Simulation summary

Zr3O (#182), H atom occupying an O lattice site (HO), substitution level 1/6 by r²SCAN -> lattice constant a 5.654 Å, lattice constant c 5.201 Å, mean distance from the doped site to its 6 nearest neighbours 2.308 Å, change in volume per atom 0.218 %
WSi, (101) film, about 11 Å thick by PBEsol -> lattice constant a 3.156 Å, lattice constant b 6.414 Å, mean distance to the nearest neighbour 2.539 Å, height between the outermost atoms 10.06 Å
Sr2Cu (#140), Ni atom occupying a Cu lattice site (NiCu), substitution level 1/8 by r²SCAN -> lattice constant a 7.640 Å, lattice constant c 7.212 Å, mean distance from the doped site to its 10 nearest neighbours 3.321 Å, change in volume per atom -1.226 %
Sr2Ni4Ga3Sn (#21) by r²SCAN -> lattice constant a 6.077 Å, lattice constant b 6.114 Å, lattice constant c 9.872 Å